Computed values

formula	space group	system	functional	valence band maximum below the vacuum level [eV]
GeS2	Fdd2	(010) surface, 20.7 Å film	optPBE-vdW	6.39
Si2CGe	Cm	(010) surface, 10.0 Å film	DFT (r2SCAN)	4.86